First-principles data

When wolframite-type MgWO$_{4}$ [P2/c] (+0.75% uniaxial strain along [100]) is calculated with PBEsol, the static k value is 13.6. Experiment gives unstrained MgWO4 (P2/c) a static permittivity of 18 (298 K, eps22 component, 5-500 kHz). When MgNa2SnSe4 [I-4] is calculated with r2SCAN, the atomic volume is 29.4 Å³ per atom. When C$_{6}$H$_{10}$Br$_{2}$HgN$_{2}$S$_{4}$ [P$\bar{1}$] (at 3 GPa) is calculated with HSE06+D3, the computed band gap is 3.91 eV. We ran r2SCAN on CoPS [Pca2$_{1}$] and found that its atomic volume is 13.1 Å³ per atom. When SiGe [P-6m2] (+0.75% biaxial strain in the (10-10) plane) is calculated with Tersoff (force field), the minimum optical phonon frequency ω$_{min}$ at the Γ point (imaginary modes negative) is 84.76 1/cm. We ran r2SCAN on YAu$_{2}$Zn$_{5}$ [Immm] (-1.5% biaxial strain in the (001) plane) and found that its mean density of states in a window of roughly ±0.2 eV centred on E$_{F}$ is 0.331 states/eV per atom, its total energy per atom referenced to zero strain is 3.024 meV/atom and its ⟨σ$_{∥}$⟩ (tension positive) is -1.768 GPa. When Ba2IrPtIn4 [Amm2] is calculated with PET-OMat-S (machine-learned potential) (remark: without LO-TO splitting), the ω$_{max}$(Γ) is 140 1/cm. We ran HSE06 on MnPd$_{2}$PtNi$_{4}$ [P4/mmm] and found that its magnetic moment per atom is 1.02 μ_B/atom.